DFT results

Sr6SeS5 (C2/m), interstitial Se; r2SCAN+rVV10 with HSE06 band edges; transition level ε(2+/+) measured from the VBM: 0.05 eV; transition level ε(2+/+) measured down from the CBM: 3.31 eV; transition level ε(+/0) measured from the VBM: 0.40 eV; donor ionization energy (+/0): 2.96 eV; transition level ε(0/2−) measured from the VBM: 3.26 eV; transition level ε(0/2−) measured down from the CBM: 0.10 eV
silver chromium diselenide (R-3m, no. 166); r2SCAN with spin–orbit coupling; local orbital moment on Cr for spin quantisation along the c axis: 0.010 μB; local orbital moment on Se for spin quantisation along the c axis: 0.006 μB; orbital moment per Cr atom (M ∥ a): -0.009 μB
intermetallic Sr2Pd3AuSn4 (P-4m2, no. 115); DFT-r2SCAN; main component V_zz of the EFG tensor at Au: 4.19 ×10²¹ V/m²; EFG asymmetry parameter η at the Au site: 0.00
intermetallic Y3Au3Bi4 (I-43d, no. 220), antisite Y on the Au sublattice (Y_Au); DFT-HSE06; transition level ε(2+/+) measured from the VBM: 0.33 eV; transition level ε(2+/+) measured down from the CBM: 0.42 eV; transition level ε(+/0) measured from the VBM: 0.56 eV; donor ionization energy (+/0): 0.18 eV
Co2Pd (P-3m1); r2SCAN with spin–orbit coupling; orbital moment per Pd atom (M ∥ a): 0.029 μB
barium titanium nitride Ba4TiN4 (P-1, no. 2), S atom occupying a N lattice site (S_N), Wyckoff position 2i (0.08, 0.64, 0.14), chemical potentials set by the decomposition products; r2SCAN with HSE06 band edges (remark: further charges may be stable); formation energy with the Fermi level at midgap: 1.03 eV
AuCuTeSe3 (P21/m, no. 11), holes; HSE06 with spin–orbit coupling; Seebeck coefficient α for a doping density of 1e+18/cm³ at 900 K: -23 μV/K
intermetallic Ni5Cu (P-6m2, no. 187); r2SCAN with spin–orbit coupling; magnetic anisotropy energy density: -1.79 MJ/m³; anisotropy energy E_ani: -0.14 meV per magnetic atom
BaHgNpBr6 (P312); r2SCAN+rVV10; main component V_zz of the EFG tensor at Hg: 0.74 ×10²¹ V/m²; EFG asymmetry parameter η at the Hg site: 0.00
copper gold selenide CuAuSe4 (P21/m, no. 11), missing Au atom (v_Au); DFT-HSE06 (remark: further charges may be stable); transition level ε(+/−) measured from the VBM: 0.38 eV; transition level ε(+/−) measured down from the CBM: 0.10 eV
KH2PO3S (Cm, no. 8); DFT-r2SCAN; rms displacement of S along the a axis at 298 K: 0.151 Å; rms displacement u_rms of S along [010] at T = 298 K: 0.140 Å; rms thermal displacement of S atoms parallel to c at 298 K: 0.110 Å
Ti3WIr2 (P4/mmm), 193Ir Mössbauer spectrum; DFT-r2SCAN; ΔE_Q(Ir): -2.97 mm/s; main component V_zz of the EFG tensor at Ir: -19.3 ×10²¹ V/m²; EFG asymmetry parameter η at the Ir site: 0.00
intermetallic Ca4Au (Fdd2, no. 43); DFT-r2SCAN; main component V_zz of the EFG tensor at Au: 3.18 ×10²¹ V/m²; EFG asymmetry parameter η at the Au site: 0.19; Au quadrupolar coupling magnitude: 42.1 MHz; highest NQR transition frequency for Au: 21.2 MHz
Ti5Mn3 (P4/mmm); r2SCAN with spin–orbit coupling; magnetic anisotropy energy density: -0.10 MJ/m³; anisotropy energy E_ani: -0.014 meV per magnetic atom
intermetallic Y2CuAl7 (P4mm, no. 99); DFT-r2SCAN; electron population outside the atomic regions per formula unit: 0.69
AlKP4O12 (C2/m, no. 12), T/K = 600; DFT-r2SCAN; lattice thermal conductivity along the a axis within a single 100 nm grain: 1.7 W m-1 K-1; κ_L ∥ c (within one 100 nm grain): 1.6 W m-1 K-1